Relaxed structures from a DFT study of Ag substituting for Cu at the Σ5 (310)[001] symmetric tilt grain boundary in fcc Cu; one Ag atom per 0.20 nm² of boundary, pulled along its normal at 0 K with the lateral lattice held, 40-site bicrystal 3.6 Å across at its narrowest with boundaries 12 Å apart

They can include metastable forms, forms that only their symmetry keeps from distorting, and reference structures, such as a clean host or a free molecule. Many lattices were held, and may come from another functional. Learned potentials proposed many of the starting structures, and made any amorphous part.

A periodic cell (2 Ag and 38 Cu atoms), relaxed in r2SCAN with the lattice held, which leaves a compressive stress of 0.6 GPa along z:
40
Lattice="3.5828 0 0 0 5.6649 0 0 0 23.3143" pbc="T T T"
Cu 0.887 0.986 0.007
Ag 2.679 4.71 0.009
Cu 0.887 3.117 1.195
Cu 2.679 1.431 1.618
Cu 0.887 5.394 2.142
Cu 2.679 3.715 2.759
Cu 0.888 1.972 3.339
Cu 2.679 0.29 3.862
Cu 0.888 4.261 4.423
Cu 2.679 2.553 5.001
Cu 0.888 0.847 5.564
Cu 2.68 4.82 6.108
Cu 0.888 3.114 6.672
Cu 2.68 1.405 7.25
Cu 0.888 5.376 7.811
Cu 2.68 3.695 8.334
Cu 0.888 1.951 8.913
Cu 2.68 0.273 9.53
Cu 0.889 4.236 10.054
Cu 2.68 2.549 10.476
Ag 0.888 0.956 11.665
Cu 2.68 4.68 11.664
Cu 2.68 2.549 12.852
Cu 0.888 4.235 13.275
Cu 2.68 0.272 13.799
Cu 0.888 1.95 14.415
Cu 2.679 3.694 14.995
Cu 0.888 5.376 15.518
Cu 2.679 1.405 16.08
Cu 0.888 3.114 16.658
Cu 2.679 4.819 17.221
Cu 0.887 0.847 17.765
Cu 2.679 2.552 18.328
Cu 0.887 4.261 18.906
Cu 2.678 0.291 19.467
Cu 0.887 1.972 19.991
Cu 2.678 3.716 20.57
Cu 0.887 5.394 21.187
Cu 2.678 1.431 21.711
Cu 0.887 3.118 22.134

A periodic cell (2 Ag and 38 Cu atoms), relaxed in r2SCAN with the lattice held, which leaves a tensile stress of 4.6 GPa along z:
40
Lattice="3.5828 0 0 0 5.6649 0 0 0 24.0137" pbc="T T T"
Cu 0.888 0.943 0.006
Ag 2.68 4.663 0.011
Cu 0.887 3.067 1.23
Cu 2.679 1.377 1.687
Cu 0.887 5.353 2.214
Cu 2.679 3.674 2.852
Cu 0.887 1.946 3.441
Cu 2.679 0.264 3.985
Cu 0.887 4.243 4.56
Cu 2.678 2.54 5.155
Cu 0.887 0.842 5.729
Cu 2.678 4.82 6.294
Cu 0.887 3.122 6.869
Cu 2.678 1.419 7.463
Cu 0.887 5.398 8.038
Cu 2.679 3.716 8.582
Cu 0.887 1.988 9.17
Cu 2.679 0.308 9.808
Cu 0.888 4.284 10.337
Cu 2.679 2.594 10.792
Ag 0.888 0.999 12.014
Cu 2.68 4.718 12.015
Cu 2.68 2.593 13.236
Cu 0.889 4.283 13.694
Cu 2.68 0.308 14.222
Cu 0.889 1.987 14.859
Cu 2.68 3.715 15.446
Cu 0.889 5.397 15.991
Cu 2.68 1.419 16.567
Cu 0.889 3.121 17.161
Cu 2.681 4.819 17.735
Cu 0.889 0.842 18.3
Cu 2.681 2.54 18.876
Cu 0.89 4.243 19.469
Cu 2.681 0.264 20.044
Cu 0.889 1.947 20.589
Cu 2.681 3.675 21.177
Cu 0.89 5.354 21.813
Cu 2.681 1.379 22.343
Cu 0.889 3.07 22.8

A periodic cell (2 Ag and 38 Cu atoms), relaxed in r2SCAN with the lattice held, which leaves a tensile stress of 8.9 GPa along z:
40
Lattice="3.5828 0 0 0 5.6649 0 0 0 24.7131" pbc="T T T"
Cu 0.891 0.927 0.005
Ag 2.682 4.639 0.005
Cu 0.89 3.045 1.263
Cu 2.682 1.349 1.754
Cu 0.89 5.334 2.29
Cu 2.682 3.654 2.942
Cu 0.89 1.938 3.538
Cu 2.682 0.254 4.106
Cu 0.89 4.238 4.694
Cu 2.681 2.541 5.302
Cu 0.89 0.849 5.89
Cu 2.681 4.83 6.476
Cu 0.89 3.138 7.062
Cu 2.682 1.441 7.671
Cu 0.89 5.424 8.261
Cu 2.682 3.74 8.827
Cu 0.89 2.024 9.422
Cu 2.682 0.343 10.077
Cu 0.891 4.328 10.612
Cu 2.682 2.631 11.102
Ag 0.892 1.034 12.36
Cu 2.683 4.746 12.363
Cu 2.682 2.628 13.621
Cu 0.891 4.324 14.113
Cu 2.683 0.339 14.648
Cu 0.892 2.019 15.301
Cu 2.683 3.735 15.897
Cu 0.891 5.418 16.466
Cu 2.683 1.435 17.054
Cu 0.891 3.132 17.661
Cu 2.683 4.824 18.249
Cu 0.892 0.843 18.835
Cu 2.683 2.535 19.421
Cu 0.892 4.233 20.029
Cu 2.683 0.249 20.619
Cu 0.891 1.933 21.186
Cu 2.683 3.65 21.78
Cu 0.891 5.33 22.435
Cu 2.683 1.346 22.969
Cu 0.891 3.042 23.459

A periodic cell (2 Ag and 38 Cu atoms), relaxed in r2SCAN with the lattice held, which leaves a tensile stress of 12.2 GPa along z:
40
Lattice="3.5828 0 0 0 5.6649 0 0 0 25.4126" pbc="T T T"
Cu 0.892 0.916 0.002
Ag 2.683 4.617 0
Cu 0.89 3.023 1.303
Cu 2.682 1.321 1.821
Cu 0.891 5.312 2.369
Cu 2.682 3.629 3.039
Cu 0.89 1.921 3.638
Cu 2.682 0.238 4.227
Cu 0.891 4.225 4.832
Cu 2.682 2.532 5.453
Cu 0.89 0.846 6.051
Cu 2.682 4.831 6.659
Cu 0.891 3.144 7.258
Cu 2.683 1.451 7.879
Cu 0.891 5.438 8.483
Cu 2.684 3.754 9.072
Cu 0.892 2.046 9.672
Cu 2.684 0.363 10.342
Cu 0.892 4.354 10.889
Cu 2.684 2.652 11.407
Ag 0.893 1.058 12.711
Cu 2.685 4.758 12.709
Cu 2.685 2.652 14.012
Cu 0.894 4.354 14.529
Cu 2.685 0.362 15.075
Cu 0.894 2.046 15.747
Cu 2.686 3.754 16.346
Cu 0.894 5.437 16.935
Cu 2.685 1.449 17.539
Cu 0.894 3.142 18.16
Cu 2.685 4.828 18.758
Cu 0.893 0.843 19.366
Cu 2.685 2.53 19.965
Cu 0.894 4.223 20.586
Cu 2.685 0.236 21.19
Cu 0.892 1.919 21.779
Cu 2.684 3.627 22.378
Cu 0.892 5.311 23.05
Cu 2.684 1.32 23.596
Cu 0.892 3.021 24.113

A periodic cell (2 Ag and 38 Cu atoms), relaxed in r2SCAN with the lattice held, which leaves a tensile stress of 15.0 GPa along z:
40
Lattice="3.5828 0 0 0 5.6649 0 0 0 26.112" pbc="T T T"
Cu 0.897 0.934 0.001
Ag 2.688 4.615 0.001
Cu 0.897 3.02 1.356
Cu 2.688 1.309 1.892
Cu 0.896 5.303 2.466
Cu 2.688 3.614 3.144
Cu 0.897 1.913 3.743
Cu 2.688 0.229 4.352
Cu 0.897 4.214 4.974
Cu 2.688 2.523 5.605
Cu 0.896 0.838 6.215
Cu 2.687 4.823 6.839
Cu 0.895 3.138 7.449
Cu 2.686 1.448 8.083
Cu 0.895 5.432 8.702
Cu 2.686 3.75 9.313
Cu 0.895 2.049 9.91
Cu 2.686 0.36 10.59
Cu 0.895 4.353 11.163
Cu 2.686 2.642 11.703
Ag 0.895 1.057 13.077
Cu 2.686 4.737 13.052
Cu 2.686 2.656 14.418
Cu 0.894 4.365 14.951
Cu 2.686 0.369 15.523
Cu 0.894 2.057 16.203
Cu 2.686 3.759 16.804
Cu 0.895 5.442 17.414
Cu 2.686 1.458 18.034
Cu 0.895 3.148 18.665
Cu 2.686 4.833 19.276
Cu 0.895 0.847 19.9
Cu 2.686 2.532 20.511
Cu 0.895 4.223 21.142
Cu 2.687 0.237 21.762
Cu 0.896 1.92 22.37
Cu 2.688 3.621 22.971
Cu 0.897 5.309 23.649
Cu 2.688 1.314 24.223
Cu 0.897 3.023 24.757

A periodic cell (2 Ag and 38 Cu atoms), relaxed in r2SCAN with the lattice held, which leaves a tensile stress of 17.1 GPa along z:
40
Lattice="3.5828 0 0 0 5.6649 0 0 0 26.8114" pbc="T T T"
Ag 2.687 4.631 0
Cu 0.884 3.038 1.431
Cu 2.674 1.315 1.971
Cu 0.88 5.311 2.589
Cu 2.671 3.615 3.262
Cu 0.879 1.919 3.858
Cu 2.67 0.233 4.488
Cu 0.878 4.214 5.122
Cu 2.67 2.521 5.763
Cu 0.878 0.836 6.382
Cu 2.669 4.818 7.021
Cu 0.878 3.133 7.641
Cu 2.67 1.44 8.281
Cu 0.879 5.42 8.915
Cu 2.671 3.734 9.546
Cu 0.881 2.039 10.141
Cu 2.673 0.343 10.811
Cu 0.884 4.339 11.43
Cu 2.676 2.613 11.976
Ag 0.896 1.04 13.445
Cu 2.687 4.687 13.388
Cu 2.698 2.645 14.842
Cu 0.908 4.365 15.375
Cu 2.701 0.368 15.992
Cu 0.91 2.063 16.668
Cu 2.703 3.759 17.265
Cu 0.912 5.442 17.893
Cu 2.704 1.46 18.527
Cu 0.913 3.151 19.167
Cu 2.704 4.836 19.787
Cu 0.913 0.852 20.426
Cu 2.704 2.537 21.046
Cu 0.912 4.228 21.686
Cu 2.703 0.246 22.32
Cu 0.911 1.93 22.949
Cu 2.701 3.626 23.546
Cu 0.909 5.321 24.219
Cu 2.698 1.324 24.835
Cu 0.906 3.046 25.376
Cu 0.895 0.984 26.805

A periodic cell (2 Ag and 38 Cu atoms), relaxed in r2SCAN with the lattice held, which leaves a tensile stress of 17.1 GPa along z:
40
Lattice="3.5828 0 0 0 5.6649 0 0 0 27.1611" pbc="T T T"
Ag 2.684 4.595 0.35
Cu 0.884 2.857 1.498
Cu 2.672 1.167 2.039
Cu 0.881 5.149 2.67
Cu 2.672 3.451 3.324
Cu 0.879 1.757 3.934
Cu 2.669 0.072 4.559
Cu 0.877 4.053 5.193
Cu 2.667 2.363 5.835
Cu 0.874 0.676 6.454
Cu 2.665 4.657 7.091
Cu 0.872 2.973 7.716
Cu 2.663 1.281 8.353
Cu 0.871 5.258 8.979
Cu 2.662 3.567 9.627
Cu 0.87 1.879 10.218
Cu 2.662 0.188 10.851
Cu 0.872 4.172 11.481
Cu 2.664 2.453 12.109
Cu 2.673 4.696 13.366
Ag 0.892 1.075 13.963
Cu 2.695 2.825 15.094
Cu 0.907 4.511 15.641
Cu 2.7 0.53 16.274
Cu 0.909 2.227 16.921
Cu 2.702 3.92 17.533
Cu 0.911 5.605 18.158
Cu 2.703 1.623 18.792
Cu 0.912 3.31 19.432
Cu 2.704 4.996 20.05
Cu 0.913 1.013 20.688
Cu 2.704 2.696 21.313
Cu 0.913 4.385 21.949
Cu 2.704 0.407 22.576
Cu 0.912 2.095 23.222
Cu 2.703 3.782 23.813
Cu 0.912 5.471 24.45
Cu 2.701 1.484 25.075
Cu 0.908 3.203 25.699
Cu 0.902 0.97 26.96

A periodic cell (2 Ag and 38 Cu atoms), relaxed in r2SCAN with the lattice held, which leaves a tensile stress of 17.1 GPa along z:
40
Lattice="3.5828 0 0 0 5.6649 0 0 0 27.336" pbc="T T T"
Ag 2.68 4.584 0.415
Cu 0.879 2.815 1.536
Cu 2.667 1.132 2.095
Cu 0.876 5.107 2.726
Cu 2.667 3.411 3.366
Cu 0.874 1.72 3.98
Cu 2.665 0.034 4.606
Cu 0.873 4.014 5.239
Cu 2.664 2.327 5.879
Cu 0.872 0.64 6.498
Cu 2.663 4.622 7.133
Cu 0.872 2.938 7.759
Cu 2.663 1.248 8.395
Cu 0.871 5.225 9.019
Cu 2.664 3.534 9.669
Cu 0.872 1.847 10.259
Cu 2.664 0.158 10.887
Cu 0.873 4.143 11.521
Cu 2.665 2.426 12.146
Cu 2.669 4.688 13.395
Ag 0.893 1.086 14.106
Cu 2.695 2.866 15.224
Cu 0.907 4.547 15.79
Cu 2.699 0.574 16.419
Cu 0.908 2.267 17.054
Cu 2.701 3.958 17.669
Cu 0.91 5.643 18.297
Cu 2.702 1.662 18.93
Cu 0.911 3.348 19.569
Cu 2.703 5.034 20.187
Cu 0.912 1.051 20.824
Cu 2.704 2.734 21.45
Cu 0.912 4.423 22.085
Cu 2.704 0.445 22.71
Cu 0.912 2.135 23.359
Cu 2.703 3.821 23.95
Cu 0.911 5.509 24.576
Cu 2.701 1.524 25.21
Cu 0.909 3.24 25.84
Cu 0.903 0.977 27.083

A periodic cell (2 Ag and 38 Cu atoms), relaxed in PBEsol with the lattice held, which leaves a compressive stress of 0.4 GPa along z:
40
Lattice="3.5692 0 0 0 5.6434 0 0 0 23.2259" pbc="T T T"
Cu 0.888 0.967 -0.001
Ag 2.673 4.683 -0.001
Cu 0.888 3.102 1.178
Cu 2.673 1.421 1.595
Cu 0.889 5.367 2.121
Cu 2.673 3.696 2.735
Cu 0.889 1.959 3.314
Cu 2.673 0.285 3.834
Cu 0.889 4.241 4.396
Cu 2.673 2.539 4.972
Cu 0.889 0.839 5.534
Cu 2.673 4.798 6.077
Cu 0.889 3.098 6.639
Cu 2.673 1.396 7.214
Cu 0.889 5.352 7.777
Cu 2.673 3.677 8.297
Cu 0.889 1.94 8.876
Cu 2.673 0.269 9.489
Cu 0.889 4.215 10.016
Cu 2.674 2.534 10.433
Ag 0.889 0.954 11.614
Cu 2.674 4.67 11.611
Cu 2.674 2.536 12.792
Cu 0.889 4.216 13.208
Cu 2.673 0.27 13.734
Cu 0.889 1.941 14.348
Cu 2.673 3.678 14.928
Cu 0.889 5.353 15.447
Cu 2.673 1.396 16.009
Cu 0.889 3.099 16.585
Cu 2.673 4.798 17.148
Cu 0.889 0.839 17.69
Cu 2.673 2.539 18.252
Cu 0.889 4.241 18.828
Cu 2.673 0.285 19.39
Cu 0.889 1.959 19.909
Cu 2.673 3.696 20.489
Cu 0.888 5.367 21.103
Cu 2.673 1.422 21.629
Cu 0.888 3.102 22.046

A periodic cell (2 Ag and 38 Cu atoms), relaxed in PBEsol with the lattice held, which leaves a tensile stress of 5.0 GPa along z:
40
Lattice="3.5692 0 0 0 5.6434 0 0 0 23.9227" pbc="T T T"
Cu 0.881 0.928 -0.001
Ag 2.665 4.64 0.003
Cu 0.88 3.057 1.212
Cu 2.665 1.371 1.665
Cu 0.881 5.33 2.194
Cu 2.665 3.659 2.827
Cu 0.881 1.937 3.416
Cu 2.665 0.261 3.958
Cu 0.881 4.225 4.534
Cu 2.665 2.53 5.125
Cu 0.881 0.838 5.699
Cu 2.665 4.801 6.263
Cu 0.881 3.109 6.837
Cu 2.665 1.414 7.428
Cu 0.88 5.377 8.003
Cu 2.665 3.701 8.546
Cu 0.881 1.98 9.134
Cu 2.665 0.309 9.767
Cu 0.88 4.267 10.297
Cu 2.665 2.582 10.75
Ag 0.88 1 11.964
Cu 2.665 4.712 11.961
Cu 2.665 2.584 13.174
Cu 0.88 4.269 13.626
Cu 2.665 0.31 14.155
Cu 0.88 1.981 14.789
Cu 2.665 3.703 15.378
Cu 0.88 5.378 15.92
Cu 2.665 1.415 16.495
Cu 0.88 3.11 17.086
Cu 2.665 4.802 17.66
Cu 0.88 0.839 18.224
Cu 2.665 2.531 18.799
Cu 0.88 4.226 19.389
Cu 2.665 0.263 19.965
Cu 0.88 1.939 20.508
Cu 2.665 3.66 21.096
Cu 0.88 5.331 21.728
Cu 2.665 1.373 22.259
Cu 0.88 3.058 22.711

A periodic cell (2 Ag and 38 Cu atoms), relaxed in PBEsol with the lattice held, which leaves a tensile stress of 9.5 GPa along z:
40
Lattice="3.5692 0 0 0 5.6434 0 0 0 24.6194" pbc="T T T"
Cu 0.88 0.902 0.003
Ag 2.665 4.608 -0.001
Cu 0.879 3.026 1.248
Cu 2.664 1.334 1.734
Cu 0.879 5.301 2.27
Cu 2.663 3.629 2.922
Cu 0.879 1.918 3.517
Cu 2.664 0.241 4.082
Cu 0.879 4.209 4.673
Cu 2.664 2.519 5.278
Cu 0.879 0.834 5.864
Cu 2.664 4.799 6.45
Cu 0.879 3.114 7.036
Cu 2.664 1.424 7.641
Cu 0.879 5.393 8.232
Cu 2.663 3.716 8.796
Cu 0.879 2.005 9.391
Cu 2.664 0.332 10.045
Cu 0.879 4.3 10.58
Cu 2.663 2.61 11.064
Ag 0.879 1.026 12.307
Cu 2.664 4.731 12.312
Cu 2.664 2.608 13.558
Cu 0.88 4.299 14.043
Cu 2.664 0.332 14.578
Cu 0.88 2.005 15.232
Cu 2.664 3.715 15.827
Cu 0.88 5.392 16.391
Cu 2.665 1.424 16.982
Cu 0.88 3.114 17.587
Cu 2.664 4.8 18.173
Cu 0.88 0.833 18.759
Cu 2.665 2.519 19.345
Cu 0.88 4.209 19.951
Cu 2.664 0.241 20.541
Cu 0.88 1.917 21.105
Cu 2.664 3.627 21.701
Cu 0.88 5.3 22.354
Cu 2.665 1.332 22.89
Cu 0.88 3.024 23.374

A periodic cell (2 Ag and 38 Cu atoms), relaxed in PBEsol with the lattice held, which leaves a tensile stress of 12.9 GPa along z:
40
Lattice="3.5692 0 0 0 5.6434 0 0 0 25.3162" pbc="T T T"
Cu 0.879 0.894 -0.002
Ag 2.664 4.59 0
Cu 0.879 3.006 1.285
Cu 2.663 1.308 1.798
Cu 0.879 5.282 2.346
Cu 2.663 3.605 3.015
Cu 0.879 1.904 3.615
Cu 2.663 0.226 4.201
Cu 0.879 4.197 4.807
Cu 2.663 2.51 5.426
Cu 0.879 0.829 6.024
Cu 2.663 4.798 6.631
Cu 0.879 3.116 7.229
Cu 2.663 1.43 7.849
Cu 0.879 5.401 8.454
Cu 2.663 3.723 9.041
Cu 0.878 2.021 9.641
Cu 2.663 0.344 10.311
Cu 0.879 4.318 10.857
Cu 2.663 2.621 11.37
Ag 0.878 1.037 12.653
Cu 2.663 4.732 12.659
Cu 2.663 2.618 13.943
Cu 0.879 4.316 14.458
Cu 2.663 0.343 15.003
Cu 0.878 2.019 15.674
Cu 2.663 3.721 16.273
Cu 0.878 5.399 16.86
Cu 2.663 1.428 17.466
Cu 0.878 3.115 18.084
Cu 2.663 4.796 18.683
Cu 0.879 0.827 19.289
Cu 2.663 2.509 19.887
Cu 0.878 4.196 20.507
Cu 2.663 0.225 21.112
Cu 0.879 1.903 21.699
Cu 2.663 3.605 22.298
Cu 0.879 5.282 22.967
Cu 2.663 1.308 23.515
Cu 0.879 3.007 24.029

A periodic cell (2 Ag and 38 Cu atoms), relaxed in PBEsol with the lattice held, which leaves a tensile stress of 15.9 GPa along z:
40
Lattice="3.5692 0 0 0 5.6434 0 0 0 26.013" pbc="T T T"
Ag 2.666 4.595 0.004
Cu 0.881 3.011 1.332
Cu 2.666 1.306 1.866
Cu 0.882 5.283 2.431
Cu 2.666 3.6 3.116
Cu 0.881 1.903 3.717
Cu 2.666 0.224 4.322
Cu 0.882 4.193 4.946
Cu 2.666 2.507 5.576
Cu 0.882 0.826 6.187
Cu 2.666 4.795 6.812
Cu 0.881 3.114 7.422
Cu 2.666 1.428 8.052
Cu 0.881 5.397 8.675
Cu 2.666 3.718 9.281
Cu 0.881 2.021 9.882
Cu 2.666 0.339 10.568
Cu 0.881 4.316 11.132
Cu 2.666 2.611 11.668
Ag 0.882 1.032 13.003
Cu 2.665 4.711 13.001
Cu 2.666 2.613 14.339
Cu 0.881 4.32 14.873
Cu 2.665 0.343 15.441
Cu 0.881 2.027 16.124
Cu 2.665 3.724 16.724
Cu 0.88 5.403 17.33
Cu 2.666 1.435 17.954
Cu 0.882 3.121 18.584
Cu 2.666 4.801 19.194
Cu 0.881 0.833 19.819
Cu 2.666 2.514 20.429
Cu 0.881 4.2 21.06
Cu 2.665 0.232 21.682
Cu 0.882 1.91 22.289
Cu 2.667 3.607 22.889
Cu 0.882 5.29 23.574
Cu 2.666 1.313 24.138
Cu 0.881 3.018 24.676
Cu 0.882 0.916 26.006

A periodic cell (2 Ag and 38 Cu atoms), relaxed in PBEsol with the lattice held, which leaves a tensile stress of 18.2 GPa along z:
40
Lattice="3.5692 0 0 0 5.6434 0 0 0 26.7098" pbc="T T T"
Ag 2.666 4.61 0.01
Cu 0.882 3.028 1.393
Cu 2.666 1.311 1.938
Cu 0.882 5.289 2.541
Cu 2.667 3.599 3.225
Cu 0.882 1.907 3.826
Cu 2.666 0.227 4.45
Cu 0.882 4.192 5.089
Cu 2.666 2.505 5.728
Cu 0.882 0.823 6.35
Cu 2.666 4.789 6.99
Cu 0.882 3.108 7.613
Cu 2.666 1.421 8.251
Cu 0.882 5.386 8.888
Cu 2.666 3.706 9.515
Cu 0.882 2.014 10.114
Cu 2.667 0.324 10.798
Cu 0.882 4.302 11.401
Cu 2.666 2.584 11.949
Cu 2.666 4.665 13.343
Ag 0.882 1.013 13.355
Cu 2.666 2.592 14.746
Cu 0.882 4.309 15.292
Cu 2.667 0.331 15.894
Cu 0.882 2.021 16.579
Cu 2.666 3.713 17.179
Cu 0.882 5.394 17.804
Cu 2.666 1.429 18.443
Cu 0.882 3.117 19.082
Cu 2.666 4.798 19.704
Cu 0.882 0.832 20.344
Cu 2.666 2.514 20.966
Cu 0.882 4.202 21.605
Cu 2.666 0.237 22.243
Cu 0.882 1.918 22.87
Cu 2.667 3.61 23.469
Cu 0.882 5.3 24.152
Cu 2.667 1.322 24.755
Cu 0.882 3.041 25.305
Cu 0.882 0.958 26.696

A periodic cell (2 Ag and 38 Cu atoms), relaxed in PBEsol with the lattice held, which leaves a tensile stress of 18.6 GPa along z:
40
Lattice="3.5692 0 0 0 5.6434 0 0 0 27.4065" pbc="T T T"
Ag 2.664 4.576 0.454
Cu 0.879 2.808 1.542
Cu 2.664 1.129 2.115
Cu 0.879 5.084 2.745
Cu 2.664 3.396 3.388
Cu 0.879 1.71 4.005
Cu 2.664 0.029 4.635
Cu 0.879 3.993 5.274
Cu 2.664 2.311 5.916
Cu 0.88 0.629 6.538
Cu 2.664 4.594 7.179
Cu 0.88 2.915 7.81
Cu 2.665 1.23 8.447
Cu 0.88 5.191 9.078
Cu 2.665 3.504 9.731
Cu 0.88 1.825 10.326
Cu 2.665 0.14 10.95
Cu 0.88 4.105 11.59
Cu 2.665 2.386 12.249
Cu 2.664 4.669 13.471
Ag 0.879 1.05 14.097
Cu 2.663 2.793 15.198
Cu 0.879 4.48 15.753
Cu 2.663 0.519 16.387
Cu 0.879 2.213 17.039
Cu 2.663 3.901 17.653
Cu 0.879 5.583 18.281
Cu 2.663 1.62 18.921
Cu 0.879 3.305 19.564
Cu 2.663 4.989 20.186
Cu 0.878 1.027 20.827
Cu 2.663 2.707 21.458
Cu 0.879 4.394 22.095
Cu 2.663 0.436 22.726
Cu 0.878 2.124 23.381
Cu 2.663 3.805 23.975
Cu 0.878 5.493 24.596
Cu 2.663 1.529 25.245
Cu 0.878 3.25 25.899
Cu 0.879 0.967 27.131

A periodic cell (2 Ag and 38 Cu atoms), relaxed in PBEsol with the lattice held, which leaves a tensile stress of 18.5 GPa along z:
40
Lattice="3.5692 0 0 0 5.6434 0 0 0 27.5807" pbc="T T T"
Ag 2.669 4.583 0.517
Cu 0.885 2.785 1.596
Cu 2.668 1.113 2.191
Cu 0.884 5.061 2.808
Cu 2.669 3.375 3.444
Cu 0.884 1.69 4.065
Cu 2.669 0.007 4.696
Cu 0.884 3.972 5.332
Cu 2.669 2.291 5.973
Cu 0.883 0.61 6.595
Cu 2.669 4.574 7.236
Cu 0.885 2.895 7.866
Cu 2.669 1.212 8.503
Cu 0.884 5.171 9.131
Cu 2.669 3.485 9.785
Cu 0.885 1.807 10.379
Cu 2.669 0.122 10.999
Cu 0.885 4.088 11.642
Cu 2.67 2.371 12.301
Cu 2.67 4.671 13.515
Ag 0.887 1.065 14.226
Cu 2.672 2.828 15.313
Cu 0.887 4.511 15.883
Cu 2.672 0.556 16.514
Cu 0.888 2.247 17.157
Cu 2.672 3.935 17.774
Cu 0.887 5.617 18.403
Cu 2.672 1.654 19.041
Cu 0.887 3.339 19.683
Cu 2.672 5.022 20.305
Cu 0.887 1.061 20.946
Cu 2.672 2.74 21.575
Cu 0.888 4.427 22.21
Cu 2.672 0.468 22.84
Cu 0.887 2.157 23.496
Cu 2.672 3.838 24.089
Cu 0.887 5.527 24.71
Cu 2.672 1.56 25.36
Cu 0.888 3.279 26
Cu 0.888 0.988 27.244

A periodic cell (2 Ag and 38 Cu atoms), relaxed in RPBE with the lattice held, which leaves a compressive stress of 0.3 GPa along z:
40
Lattice="3.6801 0 0 0 5.8187 0 0 0 23.9472" pbc="T T T"
Cu 0.913 1.002 0.001
Ag 2.752 4.83 0.004
Cu 0.913 3.193 1.223
Cu 2.752 1.463 1.655
Cu 0.912 5.533 2.196
Cu 2.752 3.809 2.83
Cu 0.912 2.018 3.422
Cu 2.752 0.292 3.962
Cu 0.912 4.371 4.536
Cu 2.753 2.615 5.132
Cu 0.912 0.865 5.709
Cu 2.752 4.945 6.269
Cu 0.912 3.194 6.846
Cu 2.752 1.439 7.442
Cu 0.912 5.518 8.016
Cu 2.752 3.791 8.555
Cu 0.912 2.001 9.148
Cu 2.752 0.276 9.782
Cu 0.912 4.346 10.322
Cu 2.752 2.615 10.755
Ag 0.912 0.978 11.975
Cu 2.752 4.807 11.977
Cu 2.753 2.613 13.197
Cu 0.912 4.344 13.63
Cu 2.753 0.274 14.17
Cu 0.912 1.999 14.804
Cu 2.752 3.789 15.396
Cu 0.912 5.516 15.936
Cu 2.752 1.438 16.51
Cu 0.912 3.193 17.105
Cu 2.752 4.943 17.683
Cu 0.912 0.864 18.243
Cu 2.753 2.614 18.82
Cu 0.912 4.37 19.415
Cu 2.752 0.291 19.99
Cu 0.912 2.018 20.529
Cu 2.752 3.808 21.121
Cu 0.912 5.534 21.755
Cu 2.752 1.464 22.296
Cu 0.913 3.195 22.728

A periodic cell (2 Ag and 38 Cu atoms), relaxed in RPBE with the lattice held, which leaves a tensile stress of 3.7 GPa along z:
40
Lattice="3.6801 0 0 0 5.8187 0 0 0 24.6656" pbc="T T T"
Cu 0.91 0.967 0.002
Ag 2.75 4.79 0.004
Cu 0.91 3.151 1.259
Cu 2.749 1.415 1.728
Cu 0.909 5.498 2.271
Cu 2.75 3.772 2.926
Cu 0.909 1.997 3.527
Cu 2.749 0.27 4.089
Cu 0.909 4.355 4.679
Cu 2.749 2.606 5.289
Cu 0.909 0.863 5.877
Cu 2.749 4.946 6.46
Cu 0.91 3.203 7.05
Cu 2.749 1.455 7.66
Cu 0.909 5.541 8.248
Cu 2.75 3.812 8.811
Cu 0.909 2.037 9.413
Cu 2.749 0.311 10.065
Cu 0.909 4.395 10.61
Cu 2.75 2.66 11.08
Ag 0.91 1.025 12.338
Cu 2.75 4.848 12.334
Cu 2.751 2.663 13.592
Cu 0.91 4.397 14.06
Cu 2.751 0.313 14.604
Cu 0.911 2.039 15.257
Cu 2.751 3.815 15.86
Cu 0.91 5.543 16.422
Cu 2.751 1.456 17.011
Cu 0.91 3.205 17.62
Cu 2.751 4.949 18.21
Cu 0.911 0.865 18.793
Cu 2.75 2.608 19.381
Cu 0.911 4.358 19.992
Cu 2.75 0.271 20.581
Cu 0.911 2 21.144
Cu 2.75 3.775 21.744
Cu 0.91 5.5 22.398
Cu 2.75 1.417 22.943
Cu 0.911 3.153 23.412

A periodic cell (2 Ag and 38 Cu atoms), relaxed in RPBE with the lattice held, which leaves a tensile stress of 6.9 GPa along z:
40
Lattice="3.6801 0 0 0 5.8187 0 0 0 25.384" pbc="T T T"
Cu 0.914 0.944 0.001
Cu 0.914 3.121 1.293
Cu 2.754 1.38 1.797
Cu 0.914 5.472 2.349
Cu 2.754 3.745 3.02
Cu 0.914 1.982 3.628
Cu 2.754 0.252 4.213
Cu 0.914 4.343 4.817
Cu 2.754 2.599 5.441
Cu 0.914 0.862 6.043
Cu 2.754 4.949 6.648
Cu 0.914 3.211 7.249
Cu 2.754 1.468 7.873
Cu 0.914 5.559 8.477
Cu 2.754 3.829 9.062
Cu 0.914 2.066 9.671
Cu 2.754 0.338 10.343
Cu 0.914 4.43 10.894
Cu 2.754 2.69 11.396
Ag 0.914 1.051 12.688
Cu 2.754 4.865 12.692
Cu 2.754 2.688 13.986
Cu 0.914 4.429 14.489
Cu 2.754 0.337 15.04
Cu 0.914 2.064 15.712
Cu 2.754 3.828 16.32
Cu 0.914 5.558 16.905
Cu 2.754 1.467 17.509
Cu 0.914 3.21 18.133
Cu 2.754 4.948 18.735
Cu 0.914 0.86 19.34
Cu 2.754 2.598 19.941
Cu 0.914 4.341 20.565
Cu 2.754 0.25 21.169
Cu 0.914 1.979 21.754
Cu 2.754 3.743 22.363
Cu 0.914 5.471 23.035
Cu 2.754 1.378 23.586
Cu 0.914 3.117 24.088
Ag 2.754 4.757 25.377
